Calculated properties

crystal; symmetry; system; method; theoretical smallest direct gap [eV]
ScGaO3; Cm, No. 8; on the lattice of InGaO3; DFT (r2SCAN); 3.457